Pt by r2SCAN → B$_{0}$ 272 GPa; vs lab value: bulk modulus = 278 GPa (compressibility)
Hf$_{2}$Zr$_{4}$Ru$_{5}$Pt$_{2}$ [I4/mmm] by r2SCAN → B$_{0}$ 195 GPa
Cd$_{2}$Cr$_{3}$IrS$_{8}$ [Pmma] by r2SCAN → B$_{0}$ 95 GPa
Mn$_{2}$Fe$_{3}$O$_{2}$ [I4/mmm] by r2SCAN → B$_{0}$ 126 GPa
BiAsS$_{4}$ [P2$_{1}$] by r²SCAN+rVV10 → B$_{0}$ 21 GPa
W35C37 [P3m1] by r2SCAN → B$_{0}$ 392 GPa
Tl$_{2}$Bi$_{3}$Te$_{5}$ [R$\bar{3}$m] by r2SCAN → B$_{0}$ 32 GPa
BeSi$_{4}$Te [P3m1] by r²SCAN+rVV10 → B$_{0}$ 81 GPa